Computed values

We ran RPBE on rescaled r2SCAN geometries on an isolated 3.1 nm thick (110) slab of ScAl [Pm-3m] (thickness of 13 atomic planes) (remark: this method missed its lab check on elements' work functions) and found that its workfunction ϕ is 3.49 eV.
When a free-standing 1.07 nm thick (001) film of TiSi2 [Cmcm] (6 atomic layers) is calculated with r²SCAN (remark: this method missed its lab check on elements' work functions), the workfunction ϕ is 4.52 eV.
We ran RPBE on rescaled r2SCAN geometries on an isolated 1.14 nm thick (001) slab of TaP [I4_1md] (non-symmetric slab, 8 layers of atoms, tantalum-terminated upper face decorated with ordered nitrogen adatoms at an areal density of 9 nm⁻²) (remark: this method missed its lab check on elements' work functions) and found that its electron work function W, mean of the top and bottom sides is 6.04 eV.
We ran r²SCAN on a freestanding [100]-oriented nanowire, 0.48 nm in diameter, of OsAl [Pm-3m] (4 atoms per unit cell, composition Al2Os2) (remark: this method missed its lab check on elements' work functions) and found that its workfunction ϕ is 4.14 eV.
We ran r2SCAN+rVV10 on initially bare NbN(100) after substitution of 5.2 N/nm² by O (in-plane supercell area: 0.78 nm2) (remark: the slab may be too thin) and found that its vacuum level relative to the Fermi level is 4.54 eV and its change in work function from the unmodified surface is 1.36 eV.
When a freestanding [111]-oriented nanowire, 1.92 nm in diameter, of NiAl [Pm-3m] (122 atoms per unit cell, composition Al61Ni61) is calculated with PBEsol on rescaled r2SCAN geometries (remark: this method missed its lab check on elements' work functions), the workfunction ϕ is 4.75 eV.
When a free-standing 3.14 nm thick (001) film of IrSi [Pnma] (40 atomic layers, both faces Si-terminated and cut 0.89 Å above the next Ir layer) is calculated with r²SCAN (remark: this method missed its lab check on elements' work functions), the workfunction ϕ is 4.88 eV.
When atomic P adsorbed on the Al/Cu-terminated (001) surface of η2-CuAl (axis setting b < c < a) (periodic surface cell of 1.23 square nanometres) is calculated with rev-vdW-DF2 (remark: the surface itself rearranges; lies above a mixture of thinner and denser layers in rev-vdW-DF2; may be far too high, as forms that rebuild the surface were set aside), the electron work function at a surface coverage of 12.2 nm⁻² is 5.17 eV and the average QTAIM (Bader) charge per adsorbate at 12.2 nm⁻² is -0.76 e.
When a free-standing 0.61 nm diameter [10-10] nanowire of Ni2Al3 [P-3m1] (15 atoms per repeat, as Al9Ni6) is calculated with RPBE on rescaled r2SCAN geometries (remark: this method missed its lab check on elements' work functions), the workfunction ϕ is 4.17 eV.
We ran PBEsol on rescaled r2SCAN geometries on a free-standing 0.92 nm thick (010) film of Ni2Si [Pnma] (5 atomic layers) (remark: this method missed its lab check on elements' work functions) and found that its workfunction ϕ is 5.02 eV.
When tungsten (110) surface, bare before adsorption, with 14.2 × 10¹⁴ N atoms/cm² adsorbed (in-plane supercell area: 0.85 nm2) is calculated with RPBE//r2SCAN+rVV10 (remark: a rebuilt layer, which a real surface needn't reach; r2SCAN+rVV10 missed its lab check on level shifts), the vacuum level relative to the Fermi level is 4.61 eV and the change in work function from the unmodified surface is -0.03 eV.
We ran rev-vdW-DF2 on an adlayer of acac on Pt(111) (1.69 nm² cell, acac: acetylacetonate) and found that its electron work function at a surface coverage of 0.6 nm⁻² is 5.13 eV, its average QTAIM (Bader) charge per adsorbate at 0.6 nm⁻² is -0.30 e, its electron work function at a surface coverage of 1.2 nm⁻² is 4.62 eV, its average QTAIM (Bader) charge per adsorbate at 1.2 nm⁻² is -0.36 e, its electron work function at a surface coverage of 1.8 nm⁻² is 4.35 eV and its average QTAIM (Bader) charge per adsorbate at 1.8 nm⁻² is -0.40 e.